Simulation summary

[DFT-HSE06] 4H-carborundum (P6_3mc), substitutional Mg on the Si site, 4H polytype, charge -1, spin 1/2, on the quasi-cubic site of Si, about Cs symmetry, nucleus: C with 3 Si at 1.85 to 1.86 Å and 1 Mg at 2.18 Å, with the most spin: smallest-magnitude principal value of the ¹³C hyperfine tensor = -2.37 MHz, principal ¹³C hyperfine coupling constant of intermediate magnitude = -2.92 MHz, ¹³C hyperfine tensor eigenvalue with the largest absolute value = 144 MHz, part of the ¹³C hyperfine constant a_iso due to core-electron spin polarization = -56.7 MHz